CaMgAg4Se8 (space group I-4); DFT (LDA); atomic volume 22 Å³/atom
Zn3SiGe2P6 (space group C2); DFT (LDA); reciprocal of the direction-averaged inverse hole effective mass 0.199 m0; formation energy referenced to the P-4m2 phases of ZnGeP2 and ZnSiP2 -0.488 meV/atom
YPtP2 (space group I-4m2); DFT-HSE06 (remark: without LO-TO splitting); ω_max(Γ) 453 cm^-1
Mg2CdZn3Te6 (space group P3m1), +2.4% biaxial strain in the (0001) plane, other dimensions held; DFT-PBEsol; softest optical mode frequency at q = 0 (negative if unstable) 21.81 cm^-1
KSr2SbO (space group P4/mmm); vdW-DF-C09; ΔHf -1.8 eV/atom
RbRhO2 (space group R-3m); DFT (LDA) (remark: without LO-TO splitting); ω_max(Γ) 529 cm^-1
Zr3GeO8 (space group I-42m), (110) plane strained biaxially by +2%, remaining dimensions unchanged; DFT-HSE06; calculated lowest direct band-gap energy E_dir 5.791 eV
ordered Rb0.5K0.5CaSb (space group P4mm); PET-OMat-S (machine-learned potential) (remark: without LO-TO splitting); ω_max(Γ) 191 cm^-1